α-Al2O3, complex formed by Mg at the Al position and H at an interstitial site (Mg_Al–H_i), charge +2, spin 1, about C1 symmetry, nucleus: Al with 6 O at 1.83 to 2.01 Å, 1.99 Å from the atom with the most spin / r2SCAN on HSE06 geometries (remark: the isotropic part lacks core polarization) / isotropic ²⁷Al HFCC: -12.2 MHz / b(²⁷Al) = (A∥ − A_iso)/2: -0.39 MHz